DFT results

formula	theory	vertical position of Ir above the clean surface's outermost atoms [Å]	Ir displacement from the ideal lattice site [Å]	r(Ir–nearest Si) [Å]	Bader charge on Ir [e]	maximum host-atom displacement Δr_max [Å]
single Ir-for-Nb substitution 3.3 Å under the terminating Si plane of NbSi2(10-12)	rev-vdW-DF2	-3.46	0.20	2.50	-1.23	0.29